Simulation summary

When HfPdPb [Cmcm, #63] (at 10 gigapascals) is calculated with DFT (PBE) (remark: doubtful: the average over energy may be far from the value at the Fermi level itself, and can even change the other way), the density of states within about 0.4 eV of the Fermi level is 0.581 states/eV per atom.